Computed values

hexagonal YPdZn intermetallic (space group P-62m)
functional: r2SCAN meta-GGA
electrical resistivity of a square nanowire 8 nm wide at 300 K (r2SCAN, with any SOC correction): 42.9 μΩ cm
Drude relaxation time at 300 K (r2SCAN, with any spin-orbit correction): 6.0 fs
ρph(77 K) from Ziman's resistivity formula: 11.36 μΩ cm
plasma frequency (r2SCAN, with any SOC correction): 3.82 eV
temperature coefficient of the phonon-limited resistivity at 300 K (r2SCAN, with any spin-orbit correction): 0.346 % per K
r2SCAN electrical resistivity anisotropy ratio (max/min, including any SOC correction): 1.99

hexagonal yttrium zirconium boride (YZrB4) (space group P6/mmm)
functional: r2SCAN meta-GGA
bulk modulus B0: 202 GPa

SrPtO3 (space group Cmcm), temperature: 300
functional: HSE06 hybrid DFT
lattice thermal conductivity along the c axis at 300 K (BTE, HSE06): 23.20 W m⁻¹ K⁻¹
κL enhancement of the isotopically pure crystal over natural abundance at 300 K in HSE06: 1.26 %

trigonal aluminum vanadium oxide (Al4V2O9) (space group P-3c1)
functional: r2SCAN+U
magnetic moment per atom: 0.00 μB per atom